r2SCAN's bands and phonons, by Fröhlich's formula run on rhombohedral GaSi3C3N in R3m finished: Fröhlich polaron coupling constant for the carrier type with stronger coupling, using phonons from r2SCAN = 0.7